[optB86b-vdW] C15 TiCo2 (space group Fd-3m), Ti-site Ba, on 1 of 8 sublattice sites (remark: doubtful: it includes the strain energy of another functional's geometry): energy of substitution = 3.76 eV
[PET-MAD-S 1.6 (machine-learned potential)] Au2Al (space group Cmc21), neutral Au vacancy (10-fold site), 36-atom cell, Al-rich: energy of formation = 0.16 eV
[HSE06] Fe2Rh6B(111) surface (space group Fm-3m), 4.5-Å-thick slab: density of states within about 0.2 eV of the Fermi energy = 0.414 states/eV per atom, near-E_F spin polarization = -19.86 %, largest local magnetic moment (spin contribution) = 3.747 μ_B
[r2SCAN] CuAg3Hg2Si2Se4Te4 (space group C2): formation energy from the elements = -0.22 eV/atom
[DD-PBE0] KSc2F7 (space group Cmmm), Ti substituting for Sc, 25% Ti (remark: doubtful): calculated widest gap in the density of states around E_F = 6.657 eV
[PBEsol] Au4Ag3Al (space group P4/mmm), neutral Al vacancy, 32-atom cell: density of states within about 0.4 eV of the Fermi energy = 0.272 states/eV per atom
[r2SCAN] ordered Hf0.375Ti0.625Si (space group Pm): lattice constant a = 6.662 Å, cell length b = 3.686 Å, c = 10.16 Å, interaxial angle β in the conventional cell = 90.17 °
[HSE06] SnAu2SbBi2 (space group Cm): density of states within about 0.4 eV of the Fermi energy = 0.312 states/eV per atom
[HSE12] BaNiF6, thin film exposing the (11-20) face, ~11 Å thick: calculated E_g (direct) = 4.354 eV
[r2SCAN] Ba4SrIn6 (space group P-6m2): lattice constant a = 6.342 Å, c = 11.40 Å
[HSE12s] Ta2AgF12 (space group P-1), two-dimensional structure, 1 layer thick: calculated band gap E_g = 0.00 eV
[r2SCAN] Ba9Ge4O (space group C2/m), neutral Ge interstitial, supercell size: 28 atoms: maximum host-atom displacement Δr_max = 0.868 Å
[HISS] Ag4Zn3 (space group P6/mmm), Ag-site Au (14-fold site), x_Au = 25% (remark: doubtful: the cells may differ in a second way, such as a distortion that only some of them made, so their differences needn't come from the stated change): density of states within about 0.4 eV of the Fermi energy = 0.276 states/eV per atom
[r2SCAN] SrCaU2O8 (space group P2/m), neutral U vacancy (site 1 of 2), 24-atom cell, from the pure elements: energy of formation = 19.80 eV
[r2SCAN+rVV10] Al4Te4BrClI2 (space group P1): conduction-band effective mass = 0.39 m_e
[MS1] Ba5InSi2 (space group I4/mcm), neutral Si-site vacancy, 32-atom supercell, elemental reference states (remark: doubtful: it includes the strain energy of another functional's geometry): energy of formation = 1.24 eV
[r2SCAN] MgRhIn2 (space group Cmcm): lattice constant a = 3.891 Å, cell length b = 9.826 Å, c = 8.378 Å
[PBEsol] BiIn3Te6, neutral Te-site vacancy (site 4 of 6) in a sheet, supercell size: 40 atoms (remark: doubtful): electron work function = 4.79 eV
[SG4] NbNiAs (space group Pnma), (001) surface, 3.6 Å film (remark: doubtful: it includes the strain energy of another functional's geometry): γ_surf = 2.01 J/m^2
[PBEsol] In2Al3P2As3 (space group Cm), S substituting for P (next to 4 Al), 1 in 6: calculated widest gap in the density of states around E_F = 0.306 eV, calculated gap between the highest occupied and lowest unoccupied levels = 0.000 eV
[M11] CsAgTeS3 (space group P2_1/c): calculated widest gap in the density of states around E_F = 7.602 eV, calculated gap between the highest occupied and lowest unoccupied levels = 7.602 eV [experiment: CsAgTeS3 (β-KAgTeS3 type): band gap 2.4 eV]
[PET-OMAD-S (machine-learned potential)] TaGeSb (space group P4/nmm) (remark: without LO-TO splitting): highest-frequency Γ mode without LO–TO splitting = 227 cm^-1
[HSE06] InGa2As2Sb (space group Imm2), (100) surface, 8.4 Å film: calculated band gap E_g = 1.49 eV
[HSE06] MoNiAs (space group P-62m), (10-10) surface, 20.6 Å film: density of states within about 0.2 eV of the Fermi energy = 0.482 states/eV per atom
[PBEsol] Cd2Zn2STe3 (space group Amm2), Te-site Sb (site 2 of 2), on 1 of 12 sublattice sites: calculated gap between the highest occupied and lowest unoccupied levels = 0.000 eV
[HSE06] TaIrRh(10-10) surface (space group P6_3/mmc), 15.2-Å-thick slab: density of states within about 0.2 eV of the Fermi energy = 0.463 states/eV per atom
[r2SCAN+rVV10] K2Sn2S5 (space group C2/c), S-site Se (site 1 of 3), on 1 of 20 sublattice sites (remark: doubtful: it includes the strain energy of another functional's geometry): energy of substitution = 0.16 eV
[rVV10] ZrBr2I2 (space group P-1), Zr-site Ta, on 1 of 6 sublattice sites: total magnetic moment per cell = 1 μ_B, largest local magnetic moment (spin contribution) = 0.582 μ_B
[r2SCAN] Ge3Se4(010) surface (space group C2/m), 3.7-Å-thick slab: average nearest-neighbor distance = 2.470 Å, film thickness t from the outermost nuclear positions = 2.939 Å, shortest interatomic distance = 2.444 Å
[PET-OMAD-S (machine-learned potential)] BaSr3Ge2As4 (space group P2_1): formation energy from the elements = -0.87 eV/atom
[HSE12] α-TeVO4(001) surface, 6.0-Å-thick slab: VBM depth below vacuum = 7.14 eV
[PBEsol] FeZn (space group P4/mmm), (110) surface, 10.7 Å film: density of states within about 0.2 eV of the Fermi energy = 0.542 states/eV per atom, largest local magnetic moment (spin contribution) = 2.466 μ_B